First-principles data

Crystal, Space group, System, Theory, Remark, Result
CdI2-type PtSe2, -, "(0001)-plane biaxial strain: -3%, cell clamped out of plane", PBE+D3(BJ), -, mean NN distance 2.496 Å; shortest Se–neighbor distance in the first coordination shell 2.496 Å; d_max from Se to its first coordination shell 2.496 Å
tetragonal TaRuCo2 intermetallic, P4/mmm, -, DFT-PBE, -, cell length a 3.739 Å; c lattice constant 3.716 Å; mass per unit volume 12.78 g/cm³; mean NN distance 2.636 Å
monoclinic ordered Si0.5Ge2.5P4, Pm, -, PET-OMat-S (machine-learned potential), -, ΔH_f 0.19 eV per atom
TiMoP, Pmn21, -1.2% biaxial strain in the (001) plane, DFT (LDA), -, DOS near E_F (about ±0.4 eV) 0.577 states/eV per atom
rhombohedral ordered Ta0.2Nb0.8C, R-3m, in the unit cell of TaNb4N5, DFT-r2SCAN, -, DOS near E_F (about ±0.2 eV) 0.354 states/eV per atom
trigonal ordered Ga0.5Sc0.5N, P3m1, -, DFT-PBEsol, -, hole effective mass (harmonic mean over directions) 2.345 m_e
rhombohedral Ga4AlP2As3, R3m, -, DFT (LDA), -, cell volume per atom 21.2 Å³/atom
Ga2Al2AsSb3, Pm, -, MACE-MPA-0 (machine-learned potential), -, cell volume per atom 28.1 Å³/atom
orthorhombic hafnium oxide (HfO2), Pca2_1, -, DFT-PBE, doubtful: it includes the strain energy of another functional's geometry, structural energy difference relative to the P21/c form 26.82 meV atom⁻¹
tetragonal titanium niobium carbide (TiNbC2), P4/mmm, -, DFT (LDA), -, cell volume per atom 10.4 Å³/atom
CaGaAl2As, P3m1, -2% uniaxial strain along [0001], revTPSS, -, DOS near E_F (about ±0.2 eV) 0.226 states/eV per atom
LiCa2ReO6, Fm-3m, -, HSE06@PBE, -, theoretical E_g (direct) 3.400 eV
monoclinic In2Ga2AsSb3, Cm, (001) plane strained biaxially by +1.5%, DFT-PBEsol, -, "elastic strain energy 3.346 meV atom⁻¹; average in-plane normal stress (+ tensile, − compressive) 1.178 GPa"
tetragonal scandium tantalum oxide (ScTaO4), I-4m2, -, DFT-r2SCAN, -, conduction-band effective mass 0.51 m_e
HfZr3N4, Cmmm, +0.8% biaxial strain in the (010) plane, PET-OMat-S (machine-learned potential), -, "elastic strain energy 2.518 meV atom⁻¹; average in-plane normal stress (+ tensile, − compressive) 4.131 GPa"
orthorhombic ordered LuSi0.5Ge0.5, Pmn2_1, -, DFT (LDA), -, DOS near E_F (about ±0.2 eV) 0.404 states/eV per atom